DFT results

When an O atom (bonded to 2 In and 2 Ga; 2.77 Å from the defect) at an O vacancy holding two H (charge +2; as one H on metal and a hydroxyl; the missing O was bonded to 1 In and 2 Ga; nearest metals Ga at 1.9 Å, Ga at 2.2 Å, In at 2.8 Å, In at 3.4 Å and In at 3.5 Å) in amorphous In-Ga-Zn-O (In:Ga:Zn = 3:1:1) is calculated with LAK on r2SCAN geometries (remark: such values missed their lab check; a learned potential made the glass), the ¹⁷O NMR quadrupolar coupling parameter C_Q is 2.66 MHz.
We ran HSE06 on r2SCAN geometries on an O atom (neighbours In at 2.08 Å (which has 4 O), In at 2.20 Å (5 O), In at 2.23 Å (5 O), In at 2.23 Å (6 O); 2.69 Å from the defect) at an O vacancy holding one H (charge +1; as H on metal; the missing O was bonded to 2 In and 2 Zn; nearest metals Zn at 1.9 Å, In at 2.2 Å, In at 2.3 Å, Zn at 2.7 Å and In at 3.8 Å) in amorphous In-Zn-O with In:Zn = 5:1 (remark: such values missed their lab check; a learned potential made the glass) and found that its ¹⁷O NMR quadrupolar coupling parameter C_Q is 1.80 MHz and its EFG tensor asymmetry is 0.74.
We ran LAK on r2SCAN geometries on an O atom (bonded to 2 Ga and 1 Zn; to 2 Ga without the defect; 3.05 Å from the defect) at interstitial H (charge +1; as a hydroxyl; nearest metals Ga at 2.4 Å, Ga at 2.6 Å, Zn at 2.6 Å, Ga at 2.6 Å and Zn at 3.2 Å) in amorphous Ga-Zn oxide (Ga:Zn = 2:1) (remark: such values missed their lab check; a learned potential made the glass) and found that its ¹⁷O NMR quadrupolar coupling parameter C_Q is 5.80 MHz.
When an O atom (bonded to 2 In and 2 Zn; 3.85 Å from the defect) at an O vacancy holding one H (charge +1; as H on metal; the missing O was bonded to 1 In and 3 Zn; nearest metals In at 1.8 Å, Zn at 2.1 Å, Zn at 2.3 Å, Zn at 3.1 Å and Zn at 3.3 Å) in amorphous In-Zn-O with In:Zn = 1:1 is calculated with LAK on r2SCAN geometries (remark: such values missed their lab check; a learned potential made the glass; includes a lasting rearrangement of the glass), the ¹⁷O NMR quadrupolar coupling parameter C_Q is -1.73 MHz.
When an O atom (bonded to 1 In and 2 Ga at 1.84 to 2.11 Å) in amorphous In-Ga-Zn-O (In:Ga:Zn = 1:3:6) (defect-free quenched configuration #8) is calculated with DFT (r2SCAN) (remark: such values missed their lab check; a learned potential made the glass), the ¹⁷O NMR quadrupolar coupling parameter C_Q is 4.80 MHz and the EFG tensor asymmetry is 0.44.
When an O atom (bonded to 1 In and 2 Ga; to 1 In and 3 Ga without the defect; 2.90 Å from the defect) at an O vacancy (charge +2; the missing O was bonded to 2 In and 1 Ga; nearest metals In at 2.1 Å, In at 2.4 Å, Ga at 2.8 Å, Ga at 3.1 Å and Zn at 3.3 Å) in amorphous In-Ga-Zn-O (In:Ga:Zn = 2:3:1) is calculated with HSE06 on r2SCAN geometries (remark: such values missed their lab check; a learned potential made the glass; includes a lasting rearrangement of the glass), the ¹⁷O NMR quadrupolar coupling parameter C_Q is -3.40 MHz.
We ran DFT (r2SCAN) on an O atom (bonded to 3 In at 2.08 to 2.13 Å) in amorphous In-Ga-Zn-O (In:Ga:Zn = 4:1:1) (defect-free quenched configuration #6) (remark: such values missed their lab check; a learned potential made the glass) and found that its ¹⁷O NMR quadrupolar coupling parameter C_Q is 4.81 MHz and its EFG tensor asymmetry is 0.66.
When an O atom (bonded to 2 In, 1 Ga and 1 Zn; 2.22 Å from the defect) at interstitial H (charge +1; as a hydroxyl; nearest metals Zn at 2.4 Å, In at 2.5 Å, Zn at 2.7 Å, In at 2.7 Å and Ga at 3.0 Å) in amorphous In-Ga-Zn-O (In:Ga:Zn = 2:1:3) is calculated with DFT (r2SCAN) (remark: such values missed their lab check; a learned potential made the glass; includes a lasting rearrangement of the glass), the ¹⁷O NMR quadrupolar coupling parameter C_Q is -3.60 MHz and the EFG tensor asymmetry is 0.71.
When an O atom (bonded to 3 In; 3.24 Å from the defect) at two interstitial H from a split H2 (charge 0; as one H on metal and a hydroxyl; the metals nearest to either H are Zn at 1.6 Å, Zn at 1.7 Å, In at 2.6 Å, Zn at 2.6 Å and In at 2.6 Å) in amorphous In-Zn oxide (In:Zn = 2:1) is calculated with DFT (r2SCAN) (remark: such values missed their lab check; a learned potential made the glass), the ¹⁷O NMR quadrupolar coupling parameter C_Q is 4.69 MHz and the EFG tensor asymmetry is 0.32.
We ran HSE06 on r2SCAN geometries on an O atom (bonded to 3 Ga at 1.84 to 2.00 Å) (the highest in coupling of 3 such) in amorphous-phase Ga$_{2}$O$_{3}$ (defect-free quenched configuration #6) (remark: such values missed their lab check; a learned potential made the glass) and found that its ¹⁷O NMR quadrupolar coupling parameter C_Q is 6.32 MHz.
We ran HSE06 on r2SCAN geometries on an O atom (bonded to 2 In and 2 Ga; 2.87 Å from the defect) at an O vacancy with one H 2.6 Å away (charge -1; as H on metal; the missing O was bonded to 2 In and 1 Ga; the metals nearest to the vacant site are Ga at 1.6 Å, In at 1.9 Å, In at 2.0 Å, Ga at 3.6 Å and In at 3.7 Å) in amorphous In-Ga-O with In:Ga = 1:1 (remark: such values missed their lab check; a learned potential made the glass; metals trap two of the electrons, and in HSE06 such forms are almost never as stable as charge +1) and found that its ¹⁷O NMR quadrupolar coupling parameter C_Q is 3.66 MHz.
When an O atom (bonded to 3 Ga; 3.81 Å from the defect) at an O vacancy (charge +2; the missing O was bonded to 3 Ga; nearest metals Ga at 1.9 Å, Ga at 2.8 Å, Ga at 2.9 Å, Ga at 3.1 Å and Ga at 3.6 Å) in amorphous Ga-Zn-O with Ga:Zn = 5:1 is calculated with HSE06 on r2SCAN geometries (remark: such values missed their lab check; a learned potential made the glass; includes a lasting rearrangement of the glass), the ¹⁷O NMR quadrupolar coupling parameter C_Q is 5.55 MHz.
We ran HSE06 on r2SCAN geometries on an O atom (bonded to 1 In and 3 Zn at 2.02 to 2.17 Å) in amorphous In-Zn oxide (In:Zn = 1:3) (defect-free, quenched sample 6) (remark: such values missed their lab check; a learned potential made the glass) and found that its ¹⁷O NMR quadrupolar coupling parameter C_Q is 3.38 MHz.
We ran DFT (r2SCAN) on an O atom (bonded to 1 In, 1 Ga and 1 Zn at 1.84 to 2.15 Å) in amorphous In-Ga-Zn-O (In:Ga:Zn = 5:1:6) (defect-free quenched configuration #5) (remark: such values missed their lab check; a learned potential made the glass) and found that its ¹⁷O NMR quadrupolar coupling parameter C_Q is 3.37 MHz and its EFG tensor asymmetry is 0.67.
We ran DFT (r2SCAN) on an O atom (bonded to 2 In and 1 Zn; 2.89 Å from the defect) at an O vacancy with one H 3.5 Å away (charge -1; as H on metal; the missing O was bonded to 3 In and 1 Ga; the metals nearest to the vacant site are In at 1.6 Å, In at 1.8 Å, In at 2.2 Å, Zn at 3.5 Å and Ga at 3.6 Å) in amorphous InGaZnO4 (remark: such values missed their lab check; a learned potential made the glass; metals trap two of the electrons, and in HSE06 such forms are almost never as stable as charge +1) and found that its ¹⁷O NMR quadrupolar coupling parameter C_Q is 5.07 MHz and its EFG tensor asymmetry is 0.56.
We ran LAK on r2SCAN geometries on an O atom (bonded to 2 In and 1 Zn; 2.75 Å from the defect) at interstitial H (charge -1; as H on metal; nearest metals Zn at 1.7 Å, In at 1.8 Å, In at 2.8 Å, In at 2.8 Å and Ga at 3.4 Å) in amorphous In-Ga-Zn-O (In:Ga:Zn = 3:1:2) (remark: such values missed their lab check; a learned potential made the glass; usually not the lowest form at this charge) and found that its ¹⁷O NMR quadrupolar coupling parameter C_Q is 4.07 MHz.
When an O atom (bonded to 2 In and 1 Ga; 2.90 Å from the defect) at an O vacancy (charge 0; the missing O was bonded to 2 In and 1 Ga; nearest metals Ga at 1.5 Å, In at 1.6 Å, In at 2.3 Å, In at 3.2 Å and In at 3.5 Å) in amorphous In-Ga-Zn oxide (In:Ga:Zn = 10:1:1) is calculated with LAK on r2SCAN geometries (remark: such values missed their lab check; a learned potential made the glass), the ¹⁷O NMR quadrupolar coupling parameter C_Q is 4.57 MHz.
When an O atom (bonded to 4 Zn; 3.13 Å from the defect) at an O vacancy (charge 0; the missing O was bonded to 2 Ga and 2 Zn; nearest metals Ga at 1.5 Å, Zn at 1.5 Å, Ga at 1.9 Å, Zn at 2.9 Å and Ga at 3.5 Å) in amorphous Ga-Zn-O with Ga:Zn = 1:2 is calculated with DFT (r2SCAN) (remark: such values missed their lab check; a learned potential made the glass), the ¹⁷O NMR quadrupolar coupling parameter C_Q is -2.60 MHz and the EFG tensor asymmetry is 0.88.
When an O atom (bonded to 1 In, 1 Ga and 1 Zn; 3.75 Å from the defect) at an O vacancy (charge 0; the missing O was bonded to 1 In, 1 Ga and 2 Zn; nearest metals Zn at 1.7 Å, In at 1.7 Å, Zn at 1.8 Å, Ga at 2.4 Å and Ga at 3.6 Å) in amorphous In-Ga-Zn-O (In:Ga:Zn = 1:4:1) is calculated with HSE06 on r2SCAN geometries (remark: such values missed their lab check; a learned potential made the glass), the ¹⁷O NMR quadrupolar coupling parameter C_Q is 5.75 MHz.
We ran HSE06 on r2SCAN geometries on an O atom (bonded to 2 Ga and 2 Zn at 1.89 to 2.04 Å) in amorphous In-Ga-Zn oxide (In:Ga:Zn = 1:2:1) (defect-free, quenched sample 5) (remark: such values missed their lab check; a learned potential made the glass) and found that its ¹⁷O NMR quadrupolar coupling parameter C_Q is -1.97 MHz.
We ran HSE06 on r2SCAN geometries on an O atom (bonded to 2 In and 2 Zn at 1.90 to 2.19 Å) in amorphous In-Ga-Zn-O (In:Ga:Zn = 2:1:2) (defect-free quenched configuration #7) (remark: such values missed their lab check; a learned potential made the glass) and found that its ¹⁷O NMR quadrupolar coupling parameter C_Q is 4.49 MHz.
When an O atom (neighbours Ga at 1.85 Å (which has 4 O), In at 2.19 Å (6 O), In at 2.22 Å (4 O); 3.24 Å from the defect) at an O vacancy (charge 0; the missing O was bonded to 3 In and 1 Zn; nearest metals In at 1.9 Å, Zn at 1.9 Å, In at 2.1 Å, In at 3.2 Å and Zn at 3.5 Å) in amorphous In-Ga-Zn-O (In:Ga:Zn = 3:2:1) is calculated with LAK on r2SCAN geometries (remark: such values missed their lab check; a learned potential made the glass; it may ionize in a larger cell), the ¹⁷O NMR quadrupolar coupling parameter C_Q is 4.58 MHz and the EFG tensor asymmetry is 0.65.
We ran DFT (r2SCAN) on an O atom (bonded to 2 Ga and 1 Zn at 1.84 to 2.03 Å) in amorphous In-Ga-Zn-O (In:Ga:Zn = 1:1:4) (defect-free quenched configuration #6) (remark: such values missed their lab check; a learned potential made the glass) and found that its ¹⁷O NMR quadrupolar coupling parameter C_Q is 5.77 MHz and its EFG tensor asymmetry is 0.04.
We ran DFT (r2SCAN) on an O atom (neighbours Zn at 1.90 Å (which has 4 O), Zn at 1.93 Å (4 O), Zn at 2.02 Å (4 O), Zn at 2.15 Å (5 O); 2.83 Å from the defect) at interstitial H (charge -1; as H on metal; nearest metals Zn at 1.6 Å, Zn at 1.8 Å, Zn at 2.2 Å, Zn at 3.3 Å and Zn at 3.3 Å) in amorphous In-Zn-O with In:Zn = 1:5 (remark: such values missed their lab check; a learned potential made the glass; usually not the lowest form at this charge; includes a lasting rearrangement of the glass) and found that its ¹⁷O NMR quadrupolar coupling parameter C_Q is -2.52 MHz and its EFG tensor asymmetry is 0.68.